Simulation summary

According to r²SCAN, an O atom (bonded to 2 In and 1 Zn; 3.93 Å from the defect) at an O vacancy (charge +2; the missing O was bonded to 3 In; nearest metals In at 2.1 Å, In at 2.2 Å, In at 2.2 Å, Zn at 3.0 Å and In at 3.2 Å) in amorphous InGaZnO4 (remark: such values missed their lab check; a learned potential made the glass) has a ¹⁷O QCC (C_Q) of 2.76 MHz and a quadrupolar asymmetry of 0.34.